Compound; Space group; Functional; Remark; Total magnetic moment per atom [μ_B/atom]
HoCoO3; Pnma; GGA-PBE; 4f moments left out; 0.00
Co₂Fe₄IrNi; P4/mmm; r²SCAN; -; 2.23
B₄NdOs₄; P4₂/n; GGA-PBE; 4f moments left out; 0.00
Lu2O2IBr; P4mm; HSEsol; -; 0.00
F₄FeLi; I4₁md; r2SCAN+rVV10; -; 0.00
Ce2MgNi2; P4/mbm; r²SCAN; the magnetic order is undecided; 0.23
BO₄V; I4₁/amd; r²SCAN; -; 0.00
As₆Ba₃Mn₉Sb₂; I4mm; r2SCAN+rVV10; -; 0.25
H₆MgPd; Fm-3m; r²SCAN; -; 0.00
CsGaSe3; P21/c; GGA-PBE; -; 0.00
CsRhSb; P4/nmm; GGA-PBE; -; 0.00
Na₅O₆Pu; C2/m; r²SCAN; the magnetic order is undecided; 0.08
Cs₂CuSb; Cmcm; r²SCAN; -; 0.00
CsIO3; R3m; r²SCAN; -; 0.00
BrCl₃OTe; P1; optB86b-vdW; -; 0.00
CuS₄Ta₂; Pmc2₁; r2SCAN+rVV10; -; 0.00